[HSE06-D3(BJ)//r²SCAN+rVV10] (101) surface of α-cristobalite SiO2 with 4.9 Q³ silanols per nm², reaction O-GaMe2* + AcOH → O-GaMe(OAc)* + CH4 (co-reactant's ligand exchange; following O-H* + GaMe3 → O-GaMe2* + CH4; the grafted Ga is bonded to one O and one OH of the surface), lateral cell size 1.63 nm² (remark: r2SCAN+rVV10 missed its lab check on barriers): activation barrier (from the adsorbed state) = 0.80 eV, transition-state energy (relative to the separated reactants) = -0.21 eV, reverse barrier (from the adsorbed products) = 0.94 eV
[TASK on r²SCAN geometries] MgZnO2 (Pmc21) with 6.25% of the Zn sites occupied by Sb (1.3×10²¹ cm⁻³), ordered alloy, neutral dopant supercell, cell not relaxed after doping (undoped r2SCAN lattice), m site, no spin-orbit (remark: the same calculation in HSE06 missed its lab check; another form is close in energy, and other methods may prefer it; dopant states pin the Fermi level, so the carrier count is an estimate): optical effective mass along a (undoped host with as many electrons in rigid bands) = 0.447 m_e, optical effective mass along b (undoped host with as many electrons in rigid bands) = 0.474 m_e, optical effective mass along c (undoped host with as many electrons in rigid bands) = 0.460 m_e
[PBEsol + Kubo-Greenwood] Ir (Fm-3m, no. 225), rhodium atoms randomly occupying iridium lattice sites, concentration of 5.8 per 100 host sites, no thermal vibrations, isotropic average (remark: the extrapolation to zero broadening is over 20% unsure; spin-orbit coupling, which is left out, would probably raise it): residual resistivity = 0.92 μΩ cm, residual resistivity per defect concentration = 0.16 μΩ cm per % of sites
[ωB97M-V//ωB97X-D3(BJ)] the gas-phase ion-pair formation e⁻ + AsMe2(SiMe3) → AsMe(SiMe3)⁺ (rearranged) + CH3⁻ + e⁻ (remark: not checked against measurements): thermochemical threshold energy at 0 K = 9.79 eV
[DFT (r2SCAN)] amorphous InGaO_x (In/Ga = 1/2), O atom (bonded to 1 In and 2 Ga; 2.46 Å from the defect) at an O vacancy holding one H (charge +1; as H on metal; the missing O was bonded to 3 Ga; nearest metals Ga at 1.6 Å, Ga at 2.8 Å, Ga at 2.9 Å, In at 3.1 Å and Ga at 3.5 Å) (remark: such values missed their lab check; a learned potential made the glass): quadrupole coupling C_Q of ¹⁷O = -6.11 MHz, field-gradient asymmetry η = 0.54
[PBEsol ΔSCF on r²SCAN+rVV10 geometries] hydroxylated SnO2(110) surface of rutile carrying 4.7 terminal plus 4.7 bridging OH per nm², C atom (in C2H5O; bonded to 2 H, O and C) of the adsorbed product of the step OH* + EtOH → OEt* + H2O, coverage 0.78 × 10¹⁴ cm⁻² (remark: its lab check passed, but had no case like this; the product may have lower forms): core-level C 1s binding energy (from the vacuum level of the adsorbate-free surface, calibrated to one measured line) = 290.89 eV
[r²SCAN+rVV10] Cs adatom on a free-standing h-BN monolayer with a 21.8° 5-7 grain boundary with N-N bonds, initial adsorption site, atom arriving from below (remark: this method missed its lab check): height above the sheet's mid-plane = -3.32 Å
[transition-state theory on HSE06-D3(BJ)//r²SCAN+rVV10 with a ωB97M-V cluster correction] H-covered Ge(001)-2×1, reaction GaCH3(g) + H* → GaH(CH3)* (insertion in a surface bond) at a surface Sn atom next to Ge, lateral cell area of 2.56 nm² (remark: not checked against measurements): log10 of the rate of crossing the barrier in s⁻¹ (from the gas at 1 Torr, per free site, 300 °C) = -3.5, log10 of the rate of crossing the barrier in s⁻¹ (from the gas at 1 Torr, per free site, 400 °C) = -2.6, log10 of the rate of crossing the barrier in s⁻¹ (from the gas at 1 Torr, per free site, 500 °C) = -2.0, log10 of the rate constant of crossing the barrier in s⁻¹ (from the adsorbed state, 300 °C) = 3.9, log10 of the rate constant of crossing the barrier in s⁻¹ (from the adsorbed state, 400 °C) = 5.1, log10 of the rate constant of crossing the barrier in s⁻¹ (from the adsorbed state, 500 °C) = 6.0